Compound & Case & Theory & Remark & Result \\
\hline
OH-terminated amorphous SiO$_{2}$ (4.1 OH nm⁻²) & reaction O-H* + TiCl4 → O-TiCl3* + HCl at a full inhibitor layer of acetic acid (bound by AcOH + OH* → C2H3O2* + H2O; 3.4 per nm²), surface cell area 1.45 nm², p = 10 Pa & transition-state theory on rev-vdW-DF2//r2SCAN+rVV10 & not checked against measurements; one patch of a glass that a learned potential made; the slab has a lower form; with estimated vibrations & Arrhenius parameter E$_{a}$ for the rate constant from the adsorbed state at 250 °C 1.42 eV; log10 of the rate constant from the adsorbed state in s⁻¹ at 250 °C -0.6; base-10 logarithm of the reverse rate coefficient in s⁻¹ at 250 °C 7.0; log10 γ (γ = reaction probability per collision) at 250 °C -12.0 \\
oxygen interstitial (O_i) in amorphous InGaZnO$_{4}$ & site hosting a peroxide anion at net defect charge 0, cation–O distances 1.91 Å (Ga) and 2.13 Å (In) for one atom, 2.19 and 2.33 Å (both In) for the other & r²SCAN & a learned potential made the glass; not checked against measurements, and a related check on crystals missed; a single hole may be bound too weakly; one site in one model; includes a lasting rearrangement of the glass & effective U parameter (correlation energy) -0.15 eV \\
an adlayer of Cp on W(110) & 1.78 nm² cell & rev-vdW-DF2 & - & work function Φ at 2.2 nm⁻² 3.62 eV; Bader net charge per adsorbed species (mean) at 2.2/nm² -1.16 e; work function Φ at 2.8 nm⁻² 3.55 eV; Bader net charge per adsorbed species (mean) at 2.8/nm² -1.22 e; work function Φ at 3.4 nm⁻² 3.50 eV; Bader net charge per adsorbed species (mean) at 3.4/nm² -1.21 e \\
OH-terminated amorphous HfO$_{2}$ (6.7 OH nm⁻²) & reaction O-H* + Hf(NMe2)4 → O-Hf(NMe2)3* + HNMe2 (Hf(NMe2)4 = tetrakis(dimethylamido)hafnium) at a full inhibitor layer of pivalic acid (bound by tBuCOOH + OH* → C5H9O2* + H2O; 3.3 per nm²), supercell area of 1.19 nm² & ωB97M-V//r2SCAN+rVV10 & not checked against measurements; a surface atom is drawn up, over an unknown barrier; one patch of a glass that a learned potential made & final-state energy with products adsorbed, relative to reactants at infinite separation 0.81 eV; overall energy change of reaction from isolated reactants to isolated products 1.07 eV \\